DFT results

Crystal	Symmetry	System	Theory	Remark	Result
ScSbS$_{3}$	P2$_{1}$/m, monoclinic	-	PET-MAD-S 1.6+D3(BJ) (machine-learned potential)	-	formation energy -1.30 eV per atom
Y$_{3}$AlC$_{3}$	Pmma, orthorhombic	carbon-site oxygen (O$_{C}$) (next to 1 Al), 1 in 12	r²SCAN+rVV10	doubtful: it includes the strain energy of another functional's geometry	substitution energy -4.62 eV
Ti$_{5}$Mn$_{4}$Cu	P4/mmm, tetragonal	(101) face, 11.6 Å film	PET-OMat-S (machine-learned potential)	-	surface energy 2.16 J/m²
ordered MgSe$_{0.5}$Te$_{0.5}$	R3m, rhombohedral	neutral selenium interstitial (Se$_{i}$), 52-atom cell	HISS+SOC	-	computed widest gap near the Fermi level 2.776 eV; computed gap between filled and empty levels 2.776 eV
MnCaCl4	P2/m, no. 10	-	DFT-LDA	doubtful	mean electron effective mass 1.92 electron masses
Y$_{3}$PtPd$_{2}$Sn$_{3}$	P$\bar{6}$2m, hexagonal	(10$\bar{1}$0) face, 6.4 Å film	GGA-PBEsol	-	density of states within about 0.2 eV of the Fermi level 0.756 states/eV per atom
rhombohedral BaBiO$_{3}$	-	bismuth-site manganese (Mn$_{Bi}$) (site 2 of 2), 1 in 6	r²SCAN	-	lattice constant a 6.059 Å; lattice constant c 14.82 Å; mean distance from the doped site to its 6 nearest neighbours 1.954 Å; change in volume per atom -5.276 %
CrPd$_{4}$Au$_{4}$	I4/mmm, tetragonal	(100) face, 8.4 Å film	HSEsol	not the ground state	density of states within about 0.2 eV of the Fermi level 0.310 states/eV per atom; spin polarisation near the Fermi level 1.53 %; largest spin moment on one atom 3.639 μB